Computed values

Compound	Method	Remark	Result
a-SiO₂ with a Re₃Mo metal gate	r2SCAN	a learned potential made the glass	unrelaxed W_sep 1.652 J/m^2
Ta3Ca on amorphous SiO2	r2SCAN	a learned potential made the glass; the effective work function missed its lab check	unrelaxed W_sep 1.970 J/m^2
a-SiO₂ with a Nb₃Ir metal gate	r2SCAN	a learned potential made the glass	unrelaxed W_sep 1.989 J/m^2
Be on amorphous SiO2	r2SCAN	a learned potential made the glass	unrelaxed W_sep 1.710 J/m^2
Zr3Mg on amorphous SiO2	r2SCAN	a learned potential made the glass	unrelaxed W_sep 1.597 J/m^2
a-SiO₂ with a MoW metal gate	r2SCAN	a learned potential made the glass; the effective work function missed its lab check	unrelaxed W_sep 1.780 J/m^2
a-SiO₂ with a CuSr metal gate	r2SCAN	a learned potential made the glass	unrelaxed W_sep 2.010 J/m^2
a-SiO₂ with a Hf₃Ni metal gate	r2SCAN	a learned potential made the glass; the effective work function missed its lab check	unrelaxed W_sep 2.741 J/m^2
MoNb on amorphous SiO2	r2SCAN	a learned potential made the glass	unrelaxed W_sep 1.961 J/m^2
CrSr on amorphous SiO2	r2SCAN	a learned potential made the glass; the effective work function missed its lab check	unrelaxed W_sep 2.378 J/m^2
BaTa on amorphous SiO2	r2SCAN	a learned potential made the glass; the effective work function missed its lab check	unrelaxed W_sep 2.096 J/m^2
a-SiO₂ with a NbOs metal gate	r2SCAN	a learned potential made the glass	unrelaxed W_sep 1.656 J/m^2
single-layer BiOI on an IrTe₂ electrode	r2SCAN+rVV10	-	unrelaxed work of adhesion 0.243 J/m^2; VL shift on addition of the two-dimensional layer -0.143 eV
a-SiO₂ with an Al₃Lu metal gate	r2SCAN	a learned potential made the glass	unrelaxed W_sep 1.349 J/m^2
a-SiO₂ with a Ru₃Zr metal gate	r2SCAN	a learned potential made the glass	unrelaxed W_sep 1.596 J/m^2
a-SiO₂ with a RhTi metal gate	r2SCAN	a learned potential made the glass	unrelaxed W_sep 1.863 J/m^2
a-SiO₂ with a LuTa metal gate	r2SCAN	a learned potential made the glass; the effective work function missed its lab check	unrelaxed W_sep 2.563 J/m^2
a-SiO₂ with a HfW metal gate	r2SCAN	a learned potential made the glass	unrelaxed W_sep 2.758 J/m^2
Hf3Sb on amorphous SiO2	r2SCAN	a learned potential made the glass	unrelaxed W_sep 1.192 J/m^2
a-SiO₂ with a CaCd metal gate	r2SCAN	a learned potential made the glass	unrelaxed W_sep 2.124 J/m^2
a-SiO₂ with a Sc₃Hf metal gate	r2SCAN	a learned potential made the glass; the effective work function missed its lab check	unrelaxed W_sep 3.469 J/m^2
Re3W on amorphous SiO2	r2SCAN	a learned potential made the glass	unrelaxed W_sep 1.422 J/m^2
a-SiO₂ with a Lu₃Sn metal gate	r2SCAN	a learned potential made the glass	unrelaxed W_sep 2.121 J/m^2
a-SiO₂ with a W metal gate	r2SCAN	a learned potential made the glass	unrelaxed W_sep 1.675 J/m^2